Simulation summary

r2SCAN+rVV10 run on film of tetragonal NbPd3(101) on post-perovskite CaPtO3(010) finished: shortest distance across the interface = 1.83 Å, interfacial dipole energy = -2.91 eV
r2SCAN+rVV10 run on film of orthorhombic ScSi(010) on cubic CdTe(110) finished: shortest distance across the interface = 2.86 Å, interfacial dipole energy = -2.05 eV
r2SCAN+rVV10 run on film of cubic MgAu(110) on hexagonal WSe2(0001) finished: shortest distance across the interface = 2.87 Å, interfacial dipole energy = -0.02 eV
r2SCAN+rVV10 run on film of D0a Cu3Al(001) on trigonal ZrS2(0001) finished: shortest distance across the interface = 2.32 Å, interfacial dipole energy = -0.69 eV
r2SCAN+rVV10 run on Pm-3m LaZn(110) on P-6m2 ZrTe(10-11) finished: shortest distance across the interface = 2.85 Å, work function difference (LaZn minus ZrTe) = -0.10 eV
r2SCAN+rVV10 run on Fm-3m ZrN(100) on Pnma YCuS2(100) finished: shortest distance across the interface = 2.66 Å, interfacial dipole energy = -1.69 eV
r2SCAN+rVV10 run on Fd-3m HfMo2(111) on P63/mmc Al5C3N(0001) finished: shortest distance across the interface = 2.35 Å, interfacial dipole energy = 1.06 eV
r2SCAN+rVV10 run on film of tetragonal ZnP2(001) on trigonal SiO2(01-11) finished: shortest distance across the interface = 1.66 Å